DFT results

formula & symmetry & theory & remark & result \\
\hline
Y2MgVO6 & P21/c & r2SCAN+U & - & theoretical density 5.22 g/cc; energy above the convex hull of competing phases 7 meV atom⁻¹ \\
Ti5Sb2S3 & R-3m & GGA-PBE & - & atomic volume 17 A^3/atom \\
VTcBr$_{2}$Cl$_{4}$ & C2, No. 5 & r2SCAN meta-GGA & - & theoretical density 3.65 g/cc; energy above the convex hull of competing phases -17 meV atom⁻¹; E$_{coh}$ 3.52 eV atom⁻¹ \\
Sr3Mn2Sb2Te2 & P-3m1 & r2SCAN meta-GGA & - & net spin moment 0.0 μB/atom \\
Bi4NiCoO8 & P-4 & r2SCAN+U & - & atomic volume 16 A^3/atom \\
YbVO$_{4}$ (ytterbium vanadate) & Cmcm, No. 63 & the free ion's multiplets & - & free-ion μ$_{eff}$ of the f ion at 300 K 4.5 Bohr magnetons \\
ZnCoMnTe$_{3}$ & Imm2, No. 44 & r2SCAN meta-GGA & - & largest site-resolved magnetic moment 4.32 Bohr magnetons; magnetization 0.00 T; energy of the lowest non-ferromagnetic order relative to the ferromagnetic state -131 meV per magnetic atom \\
LaMnGa3 & P4/nmm & r2SCAN meta-GGA & - & largest site-resolved magnetic moment 3.90 Bohr magnetons; magnetization 0.00 T; unsigned degree of spin polarisation at E$_{F}$ 0.0 %; energy of the lowest non-ferromagnetic order relative to the ferromagnetic state -99 meV per magnetic atom \\
Zr2IBr3 & P21/m & HSE06 hybrid DFT & - & calculated energy gap 0.8 eV \\
NaV$_{2}$F$_{6}$ & P312, No. 149 & r2SCAN+U & the magnetic order is undecided & largest site-resolved magnetic moment 2.18 Bohr magnetons; magnetization 0.50 T; energy of the lowest non-ferromagnetic order relative to the ferromagnetic state 0.0 meV per magnetic atom \\
ScHfN2 & R-3m & r2SCAN meta-GGA & - & incompressibility 244 GPa; modulus of elasticity in shear 186 GPa; elastic modulus (E) 444 GPa \\
Zr$_{3}$Ti$_{2}$Ir$_{3}$ & P6$_{3}$/mcm, No. 193 & r2SCAN meta-GGA & - & theoretical density 11.01 g/cc; energy above the convex hull of competing phases 1 meV atom⁻¹; E$_{coh}$ 6.85 eV atom⁻¹; Fermi-level density of states 0.83 per eV per atom \\